DFT results

* Cs2Cu3HgF12 [C2/m]: r2SCAN states at Fermi level with spin-orbit coupling 0.21 per eV per atom
* SnZn16Sc2 [R3m]: r2SCAN states at Fermi level with spin-orbit coupling 0.24 per eV per atom
* PtNiTi2 [Pmmn]: r2SCAN states at Fermi level with spin-orbit coupling 0.43 per eV per atom, cohesive energy with spin-orbit coupling 5.44 eV/atom
* PtNi2S4 [Imma]: r2SCAN states at Fermi level with spin-orbit coupling 0.35 per eV per atom, cohesive energy with spin-orbit coupling 4.19 eV/atom
* VCr2Ir5 [Immm]: r2SCAN states at Fermi level with spin-orbit coupling 0.72 per eV per atom, cohesive energy with spin-orbit coupling 5.81 eV/atom
* Ni2Pt6Al [C2/m]: r2SCAN states at Fermi level with spin-orbit coupling 0.66 per eV per atom, cohesive energy with spin-orbit coupling 5.20 eV/atom
* uranium sesquinitride [P-3m1]: r2SCAN states at Fermi level with spin-orbit coupling 0.33 per eV per atom
* BiZrHfAs [P-6m2]: r2SCAN states at Fermi level with spin-orbit coupling 0.24 per eV per atom